| formula | case | functional | remark | result |
|---|---|---|---|---|
| bare (001) surface of monoclinic HfO2 | O atom (in HO2; bonded to O, and to Hf of the surface) of reacted H2O2 (split into HO2 (on Hf) and H (on O)), surface concentration Γ = 0.95 nm⁻² | r²SCAN ΔSCF on r²SCAN+rVV10 geometries | not checked against measurements; the surface is metastable, as it has a lower form; other products may be lower | initial-state contribution to the O 1s XPS shift relative to O bonded to H and O in the isolated H2O2 molecule 0.14 eV |
| ZnO(10-10) (wurtzite, clean surface) | surface O atom (bonded to 2 Zn, and to W of the adsorbate; level with the adsorbate-free surface's top heavy atom) beside the adsorbed product of the step WF5* → WF4* + F* (earlier: WF6 dissociates at its bond to F), surface concentration Γ = 0.75 nm⁻² | r²SCAN ΔSCF on r²SCAN+rVV10 geometries | its lab check passed, but had no case like this; the product may have lower forms | O 1s XPS shift due to initial-state effects, measured from the substrate's own peak 0.77 eV |
| pristine bixbyite-type In2O3(111) | O atom (in HO2; bonded to O, and to 2 In of the surface) of reacted H2O2 (split into HO2 (on In) and H (on O)), surface concentration Γ = 0.56 nm⁻² | r²SCAN ΔSCF on r²SCAN+rVV10 geometries | other products may be lower | O 1s XPS shift due to initial-state effects, measured from the substrate's own peak 1.46 eV |
| clean β-Ga2O3(010) slab | O atom (in O2; bonded to O, and to Ga of the surface; accepting an H bond from O; one of 2 alike) of reacted H2O2 (split into O2 (on Ga) and 2 × H (on O)), surface concentration Γ = 0.73 nm⁻² | r²SCAN ΔSCF on r²SCAN+rVV10 geometries | not checked against measurements; the surface is metastable, as it has a lower form; other products may be lower | initial-state contribution to the O 1s XPS shift relative to O bonded to H and O in the isolated H2O2 molecule -0.25 eV |
| amorphous Al2O3 film on amorphous SiO2 | O atom (bonded to 2 Si at 1.61 to 1.62 Å with an angle of 150°; 2.3 Å from the defect's centre; 6.5 Å into the amorphous SiO2 from the other interface) at an O vacancy (charge +1; spin moment 1 μB; 5.9 Å into the amorphous SiO2 from the interface) in a stack | PBEsol ΔSCF on HSE06 geometries | atoms' shifts narrowly missed their lab check; one small model of the interface | initial-state term of ΔE_B(O 1s) relative to the same atom in the defect-free model 0.97 eV; contribution of final-state screening to the oxygen 1s XPS shift compared with the same atom without the defect -0.27 eV |